Calculated properties

Task: estimate the r2SCAN+U result for CaNiP2O7 (P21/c).
Answer: ΔHf -2.58 eV per atom

Task: estimate the r2SCAN result for Sr2Rh2Si (C2/c).
Answer: ΔHf -0.64 eV per atom

Q: What does r2SCAN give for La6Mg5Ag (Cmmm)?
A: The ΔHf is -0.13 eV per atom.

Task: estimate the r2SCAN result for LaMg9Al3 (C2/m).
Answer: ΔHf -0.11 eV per atom